| crystal | space group | theory | remark | highest zone-center phonon [cm⁻¹] |
|---|---|---|---|---|
| Sr2ScAgF8 | I4/mmm, No. 139 | r²SCAN | without LO-TO splitting | 435 |